{"compound": "bare Cu(111) versus methylated amorphous SiO2 (a model of SiOCH), with 2.8 Si-CH3 and 1.4 OH per nm²", "system": "initial uptake of tricarbonyl(2,3-dimethylbutadiene)ruthenium after the inhibitor acetic acid (100 Pa; a layer with a one-molecule gap in each cell wherever it stays, which leaves SiOCH with none), precursor at 10 Pa", "method": "transition-state theory on r²SCAN+rVV10 (no better than guessing on published processes)", "remark": "this method missed its lab check on sticking probabilities; first steps on ideal surfaces, not a film's selectivity; one patch of a glass that a learned potential made; the slab may have a lower form; this approach missed its lab check on selectivity; uptake on Cu(111) is rough; uptake on SiOCH may be too low", "log10 of the uptake rate on Cu(111) over that on SiOCH (150 °C)": -13.1}